Calculated properties

Calculations on a polar o-phase (Pca21) ZrO₂ (001) film with 6 layers of metal ions and vacuum on both sides (polar axis c, 1×2 cell, with 2 × (OH⁻ added on the positive face and H⁺ added on the negative face), doped with 1 Y for Zr and 1 interstitial H per 53 Å² cell, dopants in the outermost cation layer at the polarization's negative face) with r2SCAN+rVV10 (remark: this method missed its lab check) yield a segregation energy from the film's middle (negative if favorable) of -1.390 eV per Y. With r2SCAN+rVV10, we obtain for an isolated slab with 6 metal-atom layers built from bulk P21/c Hf₀.₅Zr₀.₅O₂ in the (001) orientation (Hf and Zr in alternate planes, 2×1 cell, bare, doped with 2 Y for Hf and 1 O vacancy per 53 Å² cell, dopants in the second cation layer at the face with the lower vacuum level before doping) (remark: this method missed its lab check) a segregation energy from the film's middle (negative if favorable) of -0.054 eV per Y.